Calculated properties

With a mean-field microkinetic model on r²SCAN+rVV10//rev-vdW-DF2 (worse than guessing on published processes), we obtain for thermal atomic layer deposition of W on W(110) from W(CO)6 and H2O2, with W(CO)6 dosed first (doses: 10 Pa for 2 s then 100 Pa for 10 s, with 5 s purges) (remark: this model missed its lab check; the model has no sink for the precursor's carbon, so any that stays limits growth; saturation is unsure, as dense layers rebuild the surface; self-limited growth, with solid WO2 favoured) a net W GPC at 300 °C of 2.9 atoms/nm² and a net W GPC at 400 °C of 3.2 atoms/nm².